r²SCAN gives the LaBi2(110) surface [No. 64] (slab thickness = 9.2 Å) a DOS within ~0.2 eV of EF of 0.785 states/eV per atom. WC gives the TaB(001) surface [No. 63] (slab thickness = 9.4 Å) a DOS within ~0.2 eV of EF of 0.281 states/eV per atom. PBE predicts that the WSiC2(11-20) surface [No. 186] (slab thickness = 7.7 Å) has a DOS within ~0.2 eV of EF of 0.480 states/eV per atom. r2SCAN+SOC predicts that the CuInO2(11-20) surface [No. 156] (slab thickness = 5.1 Å) has a DOS within ~0.2 eV of EF of 0.511 states/eV per atom.